| Crystal | Symmetry | Case | Theory | Result |
|---|---|---|---|---|
| ordered InTe₀.₅Se₀.₅ | P6̄m2 | (0001)-oriented surface | r2SCAN+rVV10 | surface energy 0.13 J/m² |
| Mg₂Cd₂Te₃Se | C2 | - | r2SCAN+rVV10 | bulk modulus 43 GPa |